First-principles data

| formula | symmetry | measured | method | result |
|---|---|---|---|---|
| BaGe3Pd | I4mm | - | r²SCAN | magnetic moment 0.00 μB per atom |
| Sb3Sc3Zr2 | P63/mcm | - | r²SCAN | elongation of the equilibrium shape 1; flatness of the equilibrium shape 1; share of the equilibrium shape on its main form of face 48 %; mean surface energy of the equilibrium shape 1.207 J/m²; formation energy of a 5 nm particle -0.703 eV per atom; sphericity of the equilibrium shape 0.94 |
| wurtzite lithium chloride | - | LiCl (rock salt, Fm-3m): band gap = 9.4 eV (mostly low-temperature values) | HSE | calculated band gap 7.35 eV |
| CsCu3S2 | C2/m | - | DD-RSH-CAM with spin-orbit coupling | calculated excess of the least direct gap over the band gap by DD-RSH-CAM 0.01 eV |